First-principles data

gaseous BH(OiPr), name: hydrido(isopropoxo)boron | G0W0@ωB97X-D3(BJ)//ωB97X-D3(BJ) (remark: not checked against measurements) | binding energy of occupied level 7 counted down from the HOMO, degenerate levels counted once 14.3 eV | binding energy of occupied level 8 counted down from the HOMO, degenerate levels counted once 14.4 eV | binding energy of occupied level 9 counted down from the HOMO, degenerate levels counted once 14.7 eV | binding energy of occupied level 10 counted down from the HOMO, degenerate levels counted once 15.1 eV | binding energy of occupied level 11 counted down from the HOMO, degenerate levels counted once 15.5 eV | binding energy of occupied level 12 counted down from the HOMO, degenerate levels counted once 16.1 eV
gaseous Ru(chd)(CO), name: carbonyl(1,3-cyclohexadiene)ruthenium | G0W0@ωB97X-D3(BJ)//ωB97X-D3(BJ) (remark: not checked against measurements) | binding energy of occupied level 7 counted down from the HOMO, degenerate levels counted once 11.9 eV | binding energy of occupied level 8 counted down from the HOMO, degenerate levels counted once 12.6 eV | binding energy of occupied level 9 counted down from the HOMO, degenerate levels counted once 13.8 eV | binding energy of occupied level 10 counted down from the HOMO, degenerate levels counted once 14.2 eV | binding energy of occupied level 11 counted down from the HOMO, degenerate levels counted once 14.5 eV | binding energy of occupied level 12 counted down from the HOMO, degenerate levels counted once 14.6 eV
gaseous PtMe2, name: dimethylplatinum | G0W0@ωB97X-D3(BJ)//ωB97X-D3(BJ) (remark: not checked against measurements) | binding energy of occupied level 7 counted down from the HOMO, degenerate levels counted once 14.4 eV | binding energy of occupied level 8 counted down from the HOMO, degenerate levels counted once 14.7 eV | binding energy of occupied level 9 counted down from the HOMO, degenerate levels counted once 22.1 eV
gaseous Ru(allyl)(CO)3, name: (allyl)tricarbonylruthenium | G0W0@ωB97X-D3(BJ)//ωB97X-D3(BJ) (remark: not checked against measurements) | binding energy of occupied level 7 counted down from the HOMO, degenerate levels counted once 11.7 eV | binding energy of occupied level 8 counted down from the HOMO, degenerate levels counted once 13.6 eV | binding energy of occupied level 9 counted down from the HOMO, degenerate levels counted once 15.0 eV | binding energy of occupied level 10 counted down from the HOMO, degenerate levels counted once 15.4 eV | binding energy of occupied level 11 counted down from the HOMO, degenerate levels counted once 15.7 eV | binding energy of occupied level 12 counted down from the HOMO, degenerate levels counted once 15.9 eV
gaseous Pb(OH)3, name: trihydroxolead | G0W0@ωB97X-D3(BJ)//ωB97X-D3(BJ) (remark: not checked against measurements) | binding energy of occupied level 7 counted down from the HOMO, degenerate levels counted once 13.9 eV | binding energy of occupied level 8 counted down from the HOMO, degenerate levels counted once 14.3 eV | binding energy of occupied level 9 counted down from the HOMO, degenerate levels counted once 15.9 eV | binding energy of occupied level 10 counted down from the HOMO, degenerate levels counted once 17.6 eV | binding energy of occupied level 11 counted down from the HOMO, degenerate levels counted once 18.0 eV | binding energy of occupied level 12 counted down from the HOMO, degenerate levels counted once 29.7 eV
gaseous WO(OH)2, name: dihydroxooxotungsten | G0W0@ωB97X-D3(BJ)//ωB97X-D3(BJ) (remark: not checked against measurements) | binding energy of occupied level 7 counted down from the HOMO, degenerate levels counted once 28.2 eV | binding energy of occupied level 8 counted down from the HOMO, degenerate levels counted once 31.6 eV
gaseous AuCl3, name: gold trichloride | G0W0@ωB97X-D3(BJ)//ωB97X-D3(BJ) (remark: not checked against measurements) | binding energy of occupied level 7 counted down from the HOMO, degenerate levels counted once 15.1 eV | binding energy of occupied level 8 counted down from the HOMO, degenerate levels counted once 15.7 eV | binding energy of occupied level 9 counted down from the HOMO, degenerate levels counted once 16.1 eV | binding energy of occupied level 10 counted down from the HOMO, degenerate levels counted once 16.1 eV | binding energy of occupied level 11 counted down from the HOMO, degenerate levels counted once 25.0 eV | binding energy of occupied level 12 counted down from the HOMO, degenerate levels counted once 26.1 eV
gaseous Ti(SiCl3)Cl3, name: trichloro(trichlorosilyl)titanium | G0W0@ωB97X-D3(BJ)//ωB97X-D3(BJ) (remark: not checked against measurements) | binding energy of occupied level 7 counted down from the HOMO, degenerate levels counted once 13.8 eV | binding energy of occupied level 8 counted down from the HOMO, degenerate levels counted once 14.3 eV | binding energy of occupied level 9 counted down from the HOMO, degenerate levels counted once 14.8 eV | binding energy of occupied level 10 counted down from the HOMO, degenerate levels counted once 17.7 eV | binding energy of occupied level 11 counted down from the HOMO, degenerate levels counted once 25.0 eV | binding energy of occupied level 12 counted down from the HOMO, degenerate levels counted once 25.5 eV